Calculated properties

Crystal, Case, Theory, Remark, Equilibrium defect charge for any Fermi-level position in the band gap of 4H-SiC [e]
"C_Si near the interface of SiO₂ on polar 4H-SiC faces, structure model 3", "depth 1.7 Å in a-SiO₂ from interface 1 with the Si face (0001) of 4H-SiC, site with 4 O neighbours", HSE, one site in one model; shallow levels aren't counted, 0.00